Calculated properties

We ran HSE06 hybrid DFT on BaNi3(10-10) (R-3m) (film thickness 11.7 Å) (remark: doubtful: it includes the strain energy of another functional's geometry) and found that its surface energy is 1.23 J m-2.
We ran r2SCAN+D3(BJ) on a substitutional Cu impurity at the Hg site (Cu_Hg) (site 1 of 2) in AgHg2InS4 (Cm) (substitution level 1/8) and found that its substitution energy is 0.15 eV.
We ran SevenNet-l3i5 (machine-learned potential) on SrPbTa2O7 (C2) and found that its bulk elastic modulus is 82 GPa.
When a substitutional Te impurity at the P site (Te_P) (next to 4 Ga) in Ga2Al4N3P3 (P3m1) (substitution level 1/12) is calculated with r2SCAN+rVV10 (remark: doubtful), the substitution energy is 2.03 eV.
We ran r2SCANh on a neutral Sc vacancy (site 3 of 3) in Y2Sc3InN6 (Pmm2) (24-atom cell) (remark: doubtful: the moment doesn't fit the electron count, so bands are partly filled on this k-mesh) and found that its calculated largest energy gap near the Fermi level is 1.281 eV, its calculated occupied-unoccupied gap is 0.000 eV, its total spin magnetic moment of the cell is 1.5 μB and its max. atomic spin moment m_s is 0.425 μB.
We ran BEEF-vdW on Sc3AgIn2(10-10) (P-3m1) (film thickness 12.8 Å) and found that its work function φ is 3.79 eV.
When Al substituting for Ni in LaNiSb2 (P4/nmm) (12.5% Al) is calculated with DFT (PBEsol), the DOS within ~0.4 eV of E_F is 0.585 states/eV per atom.
When the (010) surface of Ba2ZnAsSb (P21/m) (11.5 Å film) is calculated with HSE06 hybrid DFT, the conduction band minimum below the vacuum level is 2.65 eV.
When a neutral Ge-on-Te antisite (site 10 of 10) in Ge4Bi3InTe10 (Pm) (36-atom cell) is calculated with DFT-LDA (remark: doubtful: the average over energy may be far from the value at the Fermi level itself, and can even change the other way), the DOS within ~0.4 eV of E_F is 0.301 states/eV per atom.
We ran vdW-DF on the (100) surface of K2MnI5 (I4mm) (4.2 Å film) (remark: doubtful: it includes the strain energy of another functional's geometry) and found that its surface energy is 0.18 J m-2.
We ran MS-B86bl on the (100) surface of NbNiSi (P4/nmm) (8.8 Å film) and found that its work function φ is 4.21 eV.
When ZrNi5B2(100) (Immm) (film thickness 8.4 Å) is calculated with DFT (PBEsol), the DOS within ~0.2 eV of E_F is 0.528 states/eV per atom.
When CoIn2(100) (Fddd) (film thickness 6.4 Å) is calculated with MACE-MPA-0 (machine-learned potential), the surface energy is 0.96 J m-2.
When AuIn2Sn2Sb(11-20) (R-3m) (film thickness 8.1 Å) is calculated with r2SCAN meta-GGA, the DOS within ~0.2 eV of E_F is 0.530 states/eV per atom.
We ran PBEsol+DMFT on LiNbFeSn(110) (F-43m) (film thickness 4.3 Å) and found that its largest lasting magnetic moment of any d shell in the paramagnetic regime is 1.820 μB and its maximum instantaneous local moment of a d shell is 2.358 μB.
We ran r2SCAN+SOC on a substitutional Si impurity at the Bi site (Si_Bi) in Au2SnBi (P-6m2) (substitution level 1/8) and found that its DOS within ~0.4 eV of E_F is 0.395 states/eV per atom.